Simulation summary

When GaAlAsSb in P3m1, no. 156 (under biaxial strain of -1% in the (0001) plane) is calculated with PBEsol, the lowest optical phonon frequency at Γ (imaginary shown as negative) is 47.87 1/cm.